[r2SCAN] Rh₄IrPd (P4/mmm, #123): imaginary dielectric function ε_2 (interband only) at 0.5 eV = 206, imaginary dielectric function ε_2 (interband only) at 0.75 eV = 92, imaginary dielectric function ε_2 (interband only) at 1 eV = 62, imaginary dielectric function ε_2 (interband only) at 1.25 eV = 51, imaginary dielectric function ε_2 (interband only) at 1.5 eV = 41, imaginary dielectric function ε_2 (interband only) at 2 eV = 28
[r2SCAN] CaYIn₂ (P4/mmm, #123): mean atomic volume = 27.3 Å^3/atom
[r2SCAN] La₂Pt₃ZnGa₄ (P4̄m2, #115): density of electronic states at ε_F = 0.59 per eV per atom
[r2SCAN] Zr2Te (C2/m): bare conduction-electron plasma energy E_p = 2.18 eV, minimum unscreened plasma energy over polarizations = 2.09 eV, energy of the lowest plasmon mode = 17.60 eV, solar energy absorption of an opaque layer = 46 %, light transmittance τ_v of a 10 nm layer = 19 %, hyperbolic spectral bandwidth Δ(ħω) = 0.00 eV
[r2SCAN] Na₃CrV₃S₈ (R3m, #160): total magnetic moment per atom = 0.53 μB per atom
[r2SCAN+rVV10] Sc4BiSb2Te (P2/m): resistivity–mean free path product along the worst axis = 27.0 ×10⁻¹⁶ Ω m²
[r2SCAN] La₃Mg₅ (Cmmm, #65): stiffness matrix element C44 = 10.7 GPa, stiffness matrix element C55 = 36.3 GPa, stiffness matrix element C66 = 32.3 GPa
[r2SCAN+U] Mn₂Am₃Sb₃O₁₄ (R3̄m, #166): absolute value of the spin moment μ_S at the Am site (SOC included) = 5.26 μ_B, net spin moment with SOC = 17.51 μB per formula unit
[r2SCAN] PdPt₂Sn₆ (P3̄m1, #164): spectral reflectance R(λ) at 450 nm = 64 %, spectral reflectance R(λ) at 550 nm = 63 %, spectral reflectance R(λ) at 633 nm = 60 %, spectral reflectance R(λ) at 650 nm = 58 %
[r2SCAN] Y₆ZnSn₂ (P6̄2m, #189): mean atomic volume = 28.4 Å^3/atom
[r2SCAN] TiTaNbMo (Imm2, #44): spectral reflectance R(λ) at 450 nm = 53 %, spectral reflectance R(λ) at 550 nm = 53 %, spectral reflectance R(λ) at 633 nm = 58 %, spectral reflectance R(λ) at 650 nm = 59 %
[r2SCAN+rVV10] C₁₀H₇F₂MnO₂ (P1̄, #2): ΔE(VB1–VB2) = 0.00 eV
[r2SCAN] HfNiZn₂ (Cmcm, #63): perceptual lightness L* = 78, a* (CIELAB colour) = 1, b* coordinate in CIELAB colour space = -2, chroma C* = 2
[r2SCAN+U+rVV10 shifted to the HSE06 gap] CaVBr₄ (C2/m, #12): refractive index along a* (λ = 589 nm) = 1.85, n (E ∥ c, λ = 589 nm) = 1.90, refractive index n_b at 589 nm = 1.90
[r2SCAN+rVV10] CaNTe (P2₁/c, #14): EFG V_zz (Ca) = 1.61 ×10²¹ V/m², calcium electric field gradient (EFG) asymmetry parameter = 0.02, magnitude of C_Q(Ca) = 1.59 MHz, highest Ca NQR frequency = 0.341 MHz, EFG V_zz (N) = -10.1 ×10²¹ V/m², nitrogen electric field gradient (EFG) asymmetry parameter = 0.02
[HSE06] LiTl₂MoF₆ (Fm3̄m, #225): maximum absolute site-projected moment within Mo spheres = 1.75 μ_B